Computed values

formula; case; functional; remark; result
methylated a-SiO₂ (SiOCH model) with 2.8 Si-CH₃ and 1.4 OH per nm²; "reaction [C4H10O3Si]H* + RuO4 → [C4H10O3Si]ORuO2(OH)* at a full inhibitor layer of butyltrihydroxysilane (bound by Si(nBu)(OH)3 → SiC4H11O3* + H*; 2.8 per nm²), 1.45 nm² supercell, gas pressure 10 Pa"; transition-state theory on optB88-vdW//r²SCAN+rVV10; "not checked against measurements; an unconfirmed saddle; one patch of a glass that a learned potential made; the slab may have a lower form; with estimated vibrations"; "Ea(from adsorbed state, 250 °C) in the Arrhenius rate law 0.91 eV; log k (base 10, k in s⁻¹) for the surface reaction from the adsorbed state at 250 °C 3.6; log10 of the back-reaction rate constant in s⁻¹ at 250 °C 2.5; log10 of the forward turnover frequency in s⁻¹ at 250 °C, neglecting the reverse reaction -2.8"
amorphous Si₃N₄ with 4.3 NH₂ and 4.3 NH per 100 Å² of surface; "dichlorobis(cyclopentadienyl)hafnium adsorbed on a full inhibitor layer of acetylacetone (enol) (bound by Hacac + NH2* → C5H7O2* + NH3; 3.4 per nm²), less one molecule per cell,, 1.16 nm² supercell, gas pressure 10 Pa"; transition-state theory on r²SCAN+rVV10; "not checked against measurements; one patch of a glass that a learned potential made; the slab has a lower form; with estimated vibrations"; log10 of the equilibrium fractional coverage of the molecular (non-dissociated) precursor state at 250 °C, ignoring its reactions -5.4
clean TiN(100) vs. a-SiO₂ with 4.1 OH/nm²; "initial uptake of MoCl5 after the inhibitor butanethiol (100 Pa; a layer with a one-molecule gap in each cell wherever it stays), 10 Pa precursor partial pressure"; transition-state theory on optB88-vdW//r²SCAN+rVV10 (no better than guessing on published processes); "r2SCAN+rVV10 missed its lab check on sticking probabilities; first steps on ideal surfaces, not a film's selectivity; one patch of a glass that a learned potential made; the limits are for a further step that takes 1 s or no time; the slab has a lower form; this approach missed its lab check on selectivity; uptake on SiO2 may be too low; uptake on TiN(100) is rough"; "lower end of the estimated range of log10 of the TiN(100) versus SiO₂ uptake-rate ratio at 250 °C -8.4; lower end of the estimated range of log10 of the TiN(100) versus SiO₂ uptake-rate ratio at 400 °C -7.2; lower end of the estimated range of log10 of the TiN(100) versus SiO₂ uptake-rate ratio at 550 °C -6.1; upper limit of the common logarithm of the ratio of the uptake rate on the (100) surface of TiN to that on SiO₂ at 250 °C -2.8; upper limit of the common logarithm of the ratio of the uptake rate on the (100) surface of TiN to that on SiO₂ at 400 °C -2.9; upper limit of the common logarithm of the ratio of the uptake rate on the (100) surface of TiN to that on SiO₂ at 550 °C -2.5"
gas-phase dissociative ionization e⁻ + i-C3F7OCH3 → (CF3)2CFOCH2⁺ + H + 2 e⁻; parent molecule: heptafluoroisopropyl methyl ether; PBE0-D3(BJ)//ωB97X-D3(BJ); -; thermodynamic threshold energy at 0 K 12.10 eV